Simulation summary

hexagonal Hf4PbB7 [P-6m2] by r²SCAN → magnetic moment 0.00 μB/atom